| Crystal | Symmetry | Case | experiment | Theory | Computed VBM–CBM gap [eV] |
|---|---|---|---|---|---|
| MgPb<sub>2</sub>TeO<sub>6</sub> | Fm-3m | (001)-plane biaxial strain: +1.5% | - | PBEsol | 2.41 |
| YSb3Te6 | R3m | - | - | LDA | 0.29 |
| TiSnS<sub>3</sub>Se | P3m1 | -4.5% biaxial strain parallel to (0001), zero out-of-plane strain | - | LDA | 0.00 |
| PbZrO<sub>3</sub> | I4/m | keeping the PbTiO<sub>3</sub> lattice | - | PBE | 1.98 |
| CoCuAl | F-43m | - | - | LDA | 0.00 |
| cubic Cs<sub>3</sub>Sb | - | - | band gap 1.6 eV (DO3) | RPBE | 1.14 |
| InAs | P6<sub>3</sub>/mmc | - | InAs (zincblende, F-43m): band gap 0.36 eV (298 K) | LDA (VWN) | 0.00 |
| Li<sub>2</sub>NbSbO<sub>6</sub> | R3 | R3 configuration, 100% heteroatomic pairs | - | HSE06@PBE | 4.85 |